Computed values

We ran HSE06 on interstitial H in Cu2In2TeS3 in C2 (remark: further charges may be stable) and found that its transition level above valence band (+1/-1) is 0.95 eV and its transition level below conduction band (+1/-1) is 0.09 eV.

When the point defect Cu_{Hg} in wurtz-stannite Cu₂HgSiSe₄ is calculated with HSE06, the transition level above valence band (0/-1) is 0.13 eV and the transition level below conduction band (0/-1) is 0.92 eV.

When the point defect V_{Si} in reidite (ZrSiO₄) is calculated with HSE06 (remark: further charges may be stable), the transition level above valence band (+3/+2) is 0.29 eV, the transition level above valence band (+2/0) is 1.64 eV and the transition level below conduction band (+2/0) is 4.34 eV.

We ran DD-RSH-CAM on vanadium on the Te site in BaV₂TeO₈ in P2₁/c and found that its transition level above valence band (+1/0) is 1.25 eV.

When the point defect V_{Ba} in hexagonal antiperovskite Ba₃SbN in P6₃/mmc is calculated with r2SCAN+rVV10 with HSE06 band edges, the transition level above valence band (+2/+1) is 0.32 eV and the transition level below conduction band (+2/+1) is 1.11 eV.

We ran r2SCAN with HSE06 band edges on the point defect C_{O} in Al₃O₃N in R3̄m (remark: further charges may be stable) and found that its transition level above valence band (+4/+3) is 0.56 eV.

When V on Tm's site in RbTmO2 in R-3m is calculated with DD-RSH-CAM (remark: 4f levels left out), the transition level above valence band (+1/0) is 3.05 eV, the transition level below conduction band (+1/0) is 3.75 eV and the transition level below conduction band (0/-1) is 1.89 eV.

We ran r2SCAN with HSE06 band edges on Nb on Hf's site in Hf7ZrO16 in P1 (site 1a at 0.02 0.02 0.5) and found that its transition level above valence band (+1/0) is 3.98 eV, its transition level below conduction band (+1/0) is 1.93 eV and its transition level below conduction band (0/-1) is 1.52 eV.

We ran r2SCAN with HSE06 band edges on the point defect Sn_{Si} in alpha-quartz SiO₂ in P3₂21 and found that its transition level above valence band (+1/0) is 0.89 eV and its transition level below conduction band (+1/0) is 6.88 eV.

We ran HSE06 on the point defect F_{Te} in Ag₂SnTeS₂ in Imm2 and found that its transition level above valence band (+1/0) is 0.45 eV, its transition level below conduction band (+1/0) is 0.49 eV, its transition level above valence band (0/-1) is 0.61 eV and its transition level below conduction band (0/-1) is 0.33 eV.

When the point defect O_{Sb} in Tb₃Cu₃Sb₄ in I4̄3d is calculated with HSE06 (remark: 4f levels left out), the transition level above valence band (+1/0) is 0.22 eV and the transition level below conduction band (+1/0) is 0.36 eV.

When Dy on Cu's site in CuZn2AlS4 in I-42m is calculated with r2SCAN with HSE06 band edges (remark: further charges may be stable; 4f levels left out), the transition level above valence band (+2/0) is 2.21 eV and the transition level below conduction band (+2/0) is 0.87 eV.